Calculated properties

GGA-PBEsol gives Fe5Ga [Cmmm] a net magnetic moment μ of 1.78 μ_B/atom.